First-principles data

- wurtzite-type ZnO(0001) with a hydroxyl coverage of 5.6 bridging OH per nm², reaction O-H* + BCl3 → O-BCl2* + HCl (first ligand exchange), 1.08 nm² cell: r2SCAN+rVV10 (remark: the polar slab has an unscreened field) calculated band gap of the thin slab before the reaction step (surface states included) 1.53 eV
- Ge(100)-(2×1), with one H on each dimer atom, C atom (in C9H17N2Zr; bonded to H, 2 C and Zr; one of 5 alike) of the adsorbed product of the step Ge-H* + ZrCp(NMe2)3 → Ge-Zr(C5H5)(NMe2)2* + HNMe2, coverage 0.78 per nm²: r2SCAN ΔSCF on r2SCAN+rVV10 geometries (remark: its lab check passed, but had no case like this; the product may have lower forms) E$_{B}$(C 1s) (adsorbate-free surface E$_{vac}$ = 0, calibrated to one experimental line) 289.65 eV
- reaction SiF* + H* → HF* + Si* on Co/Si-terminated CoSi$_{2}$(110): r2SCAN+rVV10//rev-vdW-DF2 (remark: the same calculation in rev-vdW-DF2 missed its lab check) transition-state energy relative to the separately adsorbed reactants 2.59 eV
- rock-salt MgO with 2 Hf for Mg and 2 Mg vacancies in 16 formula units, lowest arrangement found, stress-free, space group C2/m, pseudocubic axes a ≤ b ≤ c, single domain at 0 K and fixed strain: LDA (remark: the same calculation in r2SCAN+rVV10 missed its lab check; r2SCAN+rVV10 misses the rise in permittivity seen in real (Be,Mg)O films) lowest eigenvalue of ε(0) 9.63, middle eigenvalue of the static dielectric tensor 12.9, maximum static dielectric eigenvalue ε$_{max}$ 14.1
- NbB$_{2}$ (P6/mmm), vacancy-assisted Na migration, on Nb's site, paired with a vacancy of Nb: PBEsol on r2SCAN geometries (remark: not checked against measurements) impurity–vacancy binding energy (positive if attractive) 0.02 eV
- OH-terminated α-cristobalite SiO$_{2}$(101) with 4.9 OH nm⁻² as single silanols, reaction O-SiHCl2* + N2O → O-SiCl2(OH)* + N2 (oxidant's insertion; following O-H* + SiHCl3 → O-SiHCl2* + HCl; the grafted Si is bonded to one O of the surface), 1.63 nm² cell: transition-state theory on r2SCAN+rVV10 (remark: not checked against measurements) log10 surface reaction rate constant (s⁻¹, from the adsorbed state, 300 °C) -4.9, log10 surface reaction rate constant (s⁻¹, from the adsorbed state, 400 °C) -2.3
- amorphous Ga-Zn oxide (Ga:Zn = 1:5), O atom (of a hydroxyl; neighbours Ga at 1.90 Å (which has 4 O), Zn at 2.08 Å (4 O), Zn at 2.26 Å (5 O); H at 1.012 Å; 1.01 Å from the defect) at interstitial H (charge +1; as a hydroxyl; nearest metals Ga at 2.4 Å, Zn at 2.4 Å, Zn at 2.5 Å, Ga at 2.6 Å and Zn at 2.7 Å), 1 eV broadening, energy scale calibrated to ZnO's measured peak: LAK with a full core hole on r2SCAN geometries (remark: such values missed their lab check; a learned potential made the glass) oxygen K-edge XAS onset (0.25 Mb cross-section threshold) 534.07 eV, centroid energy of the O K-edge absorption spectrum between 528 and 548 eV 539.62 eV, O K-edge NEXAFS peak position (1st of 2) 537.8 eV, O K-edge absorption peak energy (2nd of 2 peaks) 539.9 eV
- Re (P63/mmc), Sc migration by the vacancy mechanism, on Re's site, paired with a vacancy of Re: optB86b-vdW on r2SCAN geometries (remark: the same calculation in r2SCAN missed its lab check on differences between solutes) Q with thermal equilibrium vacancies 4.51 eV, extrinsic diffusion activation energy (fixed vacancy concentration) 1.17 eV